PBE+D3(BJ) predicts that TiMoSe4 in Pmma (at 2 GPa) has a DOS near E_F (about ±0.4 eV) of 0.599 states/eV per atom.

r2SCAN meta-GGA gives Sn3MoSe4Te4 in P3m1, trigonal a DOS near E_F (about ±0.4 eV) of 0.456 states/eV per atom.

DFT (PBEsol) gives NaMn4O8 in R-3m, rhombohedral (remark: doubtful) a DOS near E_F (about ±0.4 eV) of 0.317 states/eV per atom and a DOS spin polarization near E_F of -99.61 %.

DFT (PBE) predicts that Ge2SiC in Pmm2, orthorhombic (at 2.5 GPa) has a DOS near E_F (about ±0.4 eV) of 0.130 states/eV per atom.

DFT (PBEsol) gives Ga3N2P in P3m1, trigonal (+1.2% biaxial strain in the (0001) plane) a DOS near E_F (about ±0.4 eV) of 0.051 states/eV per atom, a strain energy per atom of 2.858 meV/atom and an average in-plane stress (σ_xx + σ_yy)/2 (tensile > 0) of 3.135 GPa.

rev-vdW-DF2 predicts that Ta5MoN6 in Pmm2, orthorhombic has a DOS near E_F (about ±0.4 eV) of 0.195 states/eV per atom.

DFT (PBEsol) gives ordered NiGe0.125Si0.875 in Pm, monoclinic (+2% biaxial strain in the (100) plane) a DOS near E_F (about ±0.4 eV) of 0.269 states/eV per atom, a strain energy per atom of 8.713 meV/atom and an average in-plane stress (σ_xx + σ_yy)/2 (tensile > 0) of 5.394 GPa.

DFT (PBEsol) gives Ti3Al3C5 in P63/mmc, hexagonal (+2% biaxial strain in the (0001) plane, other dimensions held) a DOS near E_F (about ±0.4 eV) of 0.145 states/eV per atom, a strain energy per atom of 13.53 meV/atom and an average in-plane stress (σ_xx + σ_yy)/2 (tensile > 0) of 10.55 GPa.

r²SCAN+SOC gives La11Ni4In9 in Cmmm, orthorhombic (+2.25% shear strain between [001] and [010]) a DOS near E_F (about ±0.4 eV) of 0.642 states/eV per atom.

optB88-vdW gives W2MoReS8 in Pm, monoclinic a DOS near E_F (about ±0.4 eV) of 0.320 states/eV per atom.

DFT-LDA predicts that TaWSe2Te2 in P3m1, trigonal (-0.75% biaxial strain in the (0001) plane) (remark: doubtful) has a DOS near E_F (about ±0.4 eV) of 0.480 states/eV per atom.

rSCAN gives Sn3Si3C4Ge2 in P3m1, trigonal a DOS near E_F (about ±0.4 eV) of 0.130 states/eV per atom.

DFT (PBE) gives W3TaGeSi7 in Imm2 a DOS near E_F (about ±0.4 eV) of 0.242 states/eV per atom.

DFT (PBEsol) gives copper cobalt tin selenide (Cu2CoSnSe4) in Fmm2, orthorhombic (+3% uniaxial strain along [001], other dimensions held) a DOS near E_F (about ±0.4 eV) of 0.496 states/eV per atom, a maximum atom-resolved spin moment of 1.851 μB, a strain energy per atom of 4.819 meV/atom and a σ (uniaxial, tension positive) of 2.413 GPa.

DFT (PBEsol) predicts that NbRu2IrO8 in Imm2, orthorhombic (at 10 GPa) has a DOS near E_F (about ±0.4 eV) of 0.453 states/eV per atom.

r²SCAN+SOC predicts that W5Mo2C7 in Cm has a DOS near E_F (about ±0.4 eV) of 0.158 states/eV per atom.